Simulation summary

Mn₂OSe (I4̄2d, No. 122)
functional: BEEF-vdW
crystallographic density Dx: 4.73 g/cc

Rb₂LiFeO₄ (Cmc2₁, No. 36)
functional: r²SCAN+U
crystallographic density Dx: 3.76 g/cc
ΔE vs. competing phases: 22 meV atom⁻¹